formula & space group & method & remark & result \\
\hline
Ca5 Ga6 O14 & Cmc21 & r²SCAN & signs depend on the cell's orientation & electronic part of the linear electro-optic coefficient r42 -0.03 pm/V; electronic part of the linear electro-optic coefficient r13 0.02 pm/V; electronic part of the linear electro-optic coefficient r51 0.02 pm/V; electronic part of the linear electro-optic coefficient r33 0.02 pm/V; electronic part of the linear electro-optic coefficient r23 -0.03 pm/V \\
Sr3BN3 & P4/mmm & r²SCAN & - & volume per atom 18 Å3/atom \\
ordered Mg0.5Zn0.5SnAs2 & I-4 & r²SCAN+rVV10 & - & specific heat cv at 298 K 0.298 J g⁻¹ K⁻¹ \\
Ag1 Ga1 Se1 Te1 & I212121 & r²SCAN+rVV10 and r²SCAN & - & single-crystal elastic constant C11 65.8 GPa; single-crystal elastic constant C12 46.0 GPa; single-crystal elastic constant C13 45.1 GPa; single-crystal elastic constant C22 74.5 GPa; single-crystal elastic constant C23 48.5 GPa; single-crystal elastic constant C33 62.6 GPa \\